## indium gallium oxide (amorphous, 1 In per 2 Ga), Ga atom (neighbours O at 1.81, 1.84, 1.93 and 2.15 Å; H at 1.72 Å; nearest metal Ga at 2.80 Å; 1.72 Å from the defect) at an O vacancy holding two H (charge +2; as one H on metal and a hydroxyl; the missing O was bonded to 4 Ga; nearest metals Ga at 1.8 Å, Ga at 2.0 Å, Ga at 2.2 Å, Ga at 2.2 Å and Ga at 3.3 Å)
DFT (r2SCAN) results
remark: such values missed their lab check; a learned potential made the glass
quadrupole coupling C_Q of ⁷¹Ga: -26.0 MHz
field-gradient asymmetry η: 0.54

## indium gallium oxide (amorphous, 1 In per 1 Ga), Ga atom (bonded to 4 O; 2.34 Å from the defect) at interstitial H (charge -1; as H on metal; nearest metals In at 1.8 Å, Ga at 2.3 Å, Ga at 2.9 Å, In at 3.0 Å and Ga at 3.2 Å)
DFT (r2SCAN) results
remark: such values missed their lab check; a learned potential made the glass; usually not the lowest form at this charge
quadrupole coupling C_Q of ⁷¹Ga: -24.6 MHz
field-gradient asymmetry η: 0.20

## bare W(110) surface, ordered monolayer of the phosphonic acid C11H25O4P (R-PO(OH)2 → RPO3H* + ½ H2, R = 11-hydroxyundecyl), 4.72 molecules per nm², 1 per cell
r2SCAN+rVV10 on rev-vdW-DF2 geometries results
remark: not checked against measurements
reaction energy per molecule (from the uncoated surface and the gas, negative if favourable): -4.02 eV
work function of the uncoated surface: 5.02 eV

## cubic TiC, migration of the F interstitial, path: the lowest for long-range travel
DFT (r2SCAN) results
remark: a rival form or path lies close; not checked against measurements
migration volume (positive if pressure raises the barrier): 3.1 Å³
slope of the migration barrier with tensile biaxial strain in the (001) plane (minimum over orientations): -243 meV/%
slope of the migration barrier with tensile biaxial strain in the (001) plane (maximum over orientations): 7 meV/%
slope of the migration barrier with tensile strain under uniaxial stress along [100] (minimum over orientations): -98 meV/%
slope of the migration barrier with tensile strain under uniaxial stress along [100] (maximum over orientations): 103 meV/%

## clean Rh(111) surface, surface Rh atom (bonded to 9 Rh, and to F of the adsorbate; level with the adsorbate-free surface's top heavy atom; one of 6 alike) beside reacted F2 (split into 2 × F (on Rh)), coverage 1.01 per nm²
r2SCAN ΔSCF on r2SCAN+rVV10 geometries results
remark: its lab check passed, but had no case like this; other products may be lower
core-level Rh 3d5/2 binding energy (from the Fermi level, calibrated to one measured line): 306.84 eV
core-level Rh 3d5/2 binding-energy shift (relative to the substrate's own line): -0.38 eV
initial-state part of the Rh 3d5/2 shift (relative to the substrate's own line): -0.38 eV
final-state (screening) part of the Rh 3d5/2 shift (relative to the substrate's own line): 0.00 eV

## gas-phase reaction Si(NEtMe)4 + H2S → Si(NEtMe)3(SH) + HNEtMe
PBE0-D3(BJ) results
remark: not checked against measurements
reaction enthalpy at 298 K: -3.6 kJ/mol
reaction entropy at 298 K and 1 bar: 45 J/(mol K)

## ZrO2 (Pca2₁) doped with Si at 6.25% of the cation sublattice, (111) film at +1% biaxial strain, one quasi-random Zr30Si2O64 cell, lowest unconstrained path found for polarization reversal in 32 formula units
r2SCAN+rVV10 results
remark: not checked against measurements; the polar phase is strongly distorted; the path passes a structure below both polar states
switching barrier: 4.0 meV per formula unit

## an adlayer of CH3 on Al/Rh-terminated RhAl(110), 1.01 nm² cell
r2SCAN+rVV10//rev-vdW-DF2 results
remark: not checked against measurements
mean adsorption energy per adsorbate (negative if bound) (9.9 per nm²): -1.52 eV
mean adsorption energy per adsorbate (negative if bound) (10.9 per nm²): -1.35 eV

## an isolated pair of neutral Os and Bi atoms, lowest electronic state found, relative to the separate atoms
scalar-relativistic PBE0 results
remark: not checked against measurements; lacks spin-orbit coupling, which matters here
interaction energy (1.2 Å apart): 157.1 eV
interaction energy (1.3 Å apart): 102.7 eV
interaction energy (1.4 Å apart): 67.04 eV
interaction energy (1.5 Å apart): 43.28 eV
interaction energy (1.6 Å apart): 27.74 eV
interaction energy (1.8 Å apart): 9.271 eV

## RuHOF3* + H* → RuOF3* + H2* on Ru(0001)
RPBE//rev-vdW-DF2 results
remark: further bonds break past the saddle
activation barrier from the separately adsorbed reactants: 0.87 eV

## the gas-phase ligand exchange IrF6 + AlH(CH3)2 → IrHF5 + Al(CH3)2F
PW6B95-D3(BJ)//ωB97X-D3(BJ) results
remark: not checked against measurements; strong spin-orbit coupling is left out
reaction enthalpy at 298 K: -207.5 kJ/mol

## the (11-21) twin boundary in WC-type MoP
DFT (r2SCAN) results
remark: not checked against measurements
work of separation to the crystal's plain, relaxed faces: 3.88 J/m²
work of cleaving the perfect crystal on the boundary's planes: 4.98 J/m²